Computed values

r2SCAN meta-GGA gives an In atom (bonded to 6 O; to 5 O without the defect; 2.84 Å from the defect) at interstitial H (charge -1; as a hydroxyl; nearest metals Ga at 2.4 Å, Ga at 2.5 Å, Ga at 2.7 Å, In at 2.8 Å and Ga at 2.9 Å) in a-InGaZnO4 (remark: not checked against measurements; a learned potential made the glass; it may ionize in a larger cell; metals trap two of the electrons, and in HSE06 such forms are almost never as stable as charge +1; without the cell's charged background, about 0.2 eV higher per unit of positive charge; with the core hole its sign may differ) an initial-state In 1s binding-energy shift (relative to its element's mean in the defect-free film) of -0.17 eV and an initial-state In 1s binding-energy shift (relative to the same atom without the defect) of 0.23 eV.